gas-phase ion-pair formation e⁻ + InH(NEtMe) → InH⁻ + NEtMe⁺ (rearranged) + e⁻; CCSD(T)//ωB97X-D3(BJ) (remark: not checked against measurements); thermodynamic energy threshold E_thr at 0 K 6.03 eV
monoclinic (P21/c) HfO2 with Gd on 6.25% of the cation sites and compensating vacancies on 1.56% of the O sites, stress-free, one quasi-random Hf30Gd2O63 cell; PBEsol; mean static k value at fixed strain 18.1; smallest principal static relative permittivity, strain-clamped 15.2; median principal value of the static relative permittivity tensor, constant strain 18.5; highest principal static relative permittivity at constant strain 20.4
interstitially H-doped Σ9 (114)[11̄0] symmetric tilt GB of bcc Mo, uniaxial tensile strain along the GB normal at 0 K with fixed transverse dimensions, one hydrogen atom per 0.21 nm² of GB, bicrystal of 36 sites, 4.5 Å wide at its narrowest, 14 Å between GBs; PBEsol (remark: not checked against measurements; usually a few % past an instability); theoretical strength σth (maximum normal stress in tension) 30.2 GPa
low-density amorphous structure of InGaZnO₄ at 5.24 grams per cubic centimetre, O atom (bonded to 2 In and 2 Zn; to 2 In and 1 Zn without the defect; 3.00 Å from the defect) at an O vacancy holding two H (charge 0; as two H on metals; the missing O was bonded to 2 Ga and 2 Zn; nearest metals Ga at 1.8 Å, Zn at 2.1 Å, Ga at 2.7 Å, Zn at 2.7 Å and Zn at 3.6 Å); r2SCAN (remark: such values missed their lab check; a learned potential made the glass; includes a lasting rearrangement of the glass); ¹⁷O quadrupolar coupling constant C_Q 2.73 MHz; electric field gradient asymmetry parameter 0.85
Si(100)-(2×1), with one H on each dimer atom, reaction Hf(MeCp)2Me2 → Hf(MeCp)2Me* + Me* (opening one of the surface's Si-Si bonds; Hf(MeCp)2Me2 = dimethylbis(methylcyclopentadienyl)hafnium), 1.18 nm² cell; r²SCAN+rVV10 (remark: not checked against measurements; a structure isn't fully relaxed); reaction energy from the separated reactants to the adsorbed products -0.33 eV
the aqueous cleavage of the Si-Si bond of SiH2(OH)-SiH2SiH3 (a cluster model of silicon) by HF2⁻, 3 further explicit waters, etchant at 1 mol/L, associative path; LC-ωPBE-D3(BJ)/SMD//B3LYP-D4 (remark: this method missed its lab check); G_rel of the reactant complex (RC) at 25 °C, with the infinitely separated reactants set to zero 22.5 kJ mol⁻¹; ΔG‡(TS1) vs. separated reactants (Si–F formation, 25 °C) 54.6 kJ mol⁻¹; Gibbs free energy of the first intermediate (adduct) relative to the separated reactants at 25 °C 35.5 kJ mol⁻¹; ΔG(separated reactants → TS2) for Si–Si bond cleavage at 25 °C 77.1 kJ mol⁻¹; G(INT2) − G(separated reactants) at 25 °C (bond broken, new group on the center) 63.6 kJ mol⁻¹; Gibbs free energy of TS3 (2 H transfers) relative to the separated reactants at 25 °C 65.9 kJ mol⁻¹
aqueous [Ru(NH3)3(OH)(H2O)2]⁺, octahedral, singlet; ωB97M-V/SMD//B3LYP-D4 with no outer waters; IAO partial charge of Ru 0.78 e; average IAO charge per NH3 ligand 0.22 e; mean q_IAO per H₂O ligand 0.11 e; intrinsic atomic orbital (IAO) charge of the hydroxo ligand -0.66 e; IAO partial charge of the most positively charged hydrogen atom 0.430 e
organosilicate glass (SiCOH) with CH2 as a quarter of its bridges (modelled as Si32C16O48H32), one HF molecule, at one cell's bottleneck, in a ring of 9 Si, 3 C and 6 O atoms, centred 1.52 Å from the nearest atom of the undisturbed glass, closest contact F to H 2.17 Å, at the transition state; r²SCAN+rVV10 (remark: the glass is a bond-switching model); highest harmonic frequency from the guest-only partial Hessian 3910 1/cm; 2nd highest harmonic vibrational wavenumber of the guest in the rigid glass 500 1/cm; 3rd highest harmonic vibrational wavenumber of the guest in the rigid glass 180 1/cm; 4th highest guest harmonic frequency in the frozen-host approximation 110 1/cm; 5th highest guest harmonic frequency in the frozen-host approximation 70 1/cm
ionizing collision of an electron with a free PtBr₂ molecule producing PtBr + Br⁺ + 2e; ωB97M-V//ωB97X-D3(BJ) (remark: not checked against measurements); thermodynamic energy threshold E_thr at 0 K 14.46 eV
Al(CH₃CH(CH₃)O)(CH₃)₂ adsorbed on the aluminum-terminated (110) surface of γ-phase TiAl; detailed balance with unit sticking on r²SCAN+rVV10//rev-vdW-DF2 (remark: the same calculation in rev-vdW-DF2 missed its lab check on binding energies; the slab's lower magnetic state isn't used); log10(k_des/s⁻¹) at 200 °C -2.7; log10(k_des/s⁻¹) at 300 °C 1.1; log10(k_des/s⁻¹) at 400 °C 3.8
amorphous Si₃N₄, surface groups: 4.3 NH₂/nm² + 4.3 NH/nm², reaction [C4H8O]* + Mo(CO)6 → [C4H8O]Mo(CO)5* + CO at a full inhibitor layer of butanal (bound by butanal → C4H8O*; 0.9 per nm²), cell footprint 1.16 nm²; optB88-vdW//r²SCAN+rVV10 (remark: not checked against measurements; a higher saddle may lie on the way; from a constrained structure, not a true saddle; its edge-sharing tetrahedra may be unusually reactive; one patch of a glass that a learned potential made; the slab has a lower form); transition-state level, with the zero of energy at the separated reactants 1.69 eV; activation barrier from the adsorbed state 2.44 eV
amorphous indium gallium zinc oxide (In:Ga:Zn = 1:1:2 in atomic ratio) with interstitial hydrogen, -1 charge, hydroxyl H on an O linked to Zn at 1.95, 2.13 Å and In at 2.22 Å, next O at 1.7 Å from H; r2SCAN (remark: a learned potential made the glass; this method's wavenumbers just missed their lab check); O-H stretching mode frequency (harmonic) 3095 1/cm; d(O–H) 0.996 Å; Bader net charge on hydrogen 0.60 e